Simulation summary

Within HISS+SOC, MoTa3N2 (space group P3m1) ((0001) biaxial strain, ε = +1.5%) is found to have an electronic DOS in a window of about ±0.2 eV centered on the Fermi energy of 0.413 states/eV per atom, an elastic strain energy of 6.072 meV/atom and an avg. in-plane stress (+ = tension) of 4.708 GPa. Within OFR2, SnAg4Au4 (space group I4/mmm) is found to have an electronic DOS in a window of about ±0.2 eV centered on the Fermi energy of 0.276 states/eV per atom. Within MS-B86bl, InZn2MnN (space group P4/mmm) is found to have an electronic DOS in a window of about ±0.2 eV centered on the Fermi energy of 0.402 states/eV per atom, a near-E_F spin polarization of 11.20 % and a largest atomic spin magnetic moment of 3.527 Bohr magnetons. BiIrTi6 (space group Pm-3) (P = 6 GPa) was studied in vdW-DF-C09, where its electronic DOS in a window of about ±0.2 eV centered on the Fermi energy equals 1.099 states/eV per atom. CuPdCo4 (space group P-6) was studied in PBEsol, where its electronic DOS in a window of about ±0.2 eV centered on the Fermi energy equals 0.917 states/eV per atom, its near-E_F spin polarization equals -68.71 % and its largest atomic spin magnetic moment equals 1.768 Bohr magnetons. Within PBEsol, Ag5Hg4 (space group I4/mmm) (cell parameters taken from Au4Ag5) is found to have an electronic DOS in a window of about ±0.2 eV centered on the Fermi energy of 0.260 states/eV per atom. Within PBEsol, NiPd3Fe4 (space group I4/mmm) ((001) biaxial strain, ε = -0.8%) is found to have an electronic DOS in a window of about ±0.2 eV centered on the Fermi energy of 0.637 states/eV per atom, a near-E_F spin polarization of -49.13 %, a largest atomic spin magnetic moment of 2.803 Bohr magnetons, an elastic strain energy of 1.642 meV/atom and an avg. in-plane stress (+ = tension) of -2.362 GPa. InAuSb (space group F-43m) was studied in OFR2, where its electronic DOS in a window of about ±0.2 eV centered on the Fermi energy equals 0.549 states/eV per atom and its average Fermi velocity equals 7.939 10⁵ m/s.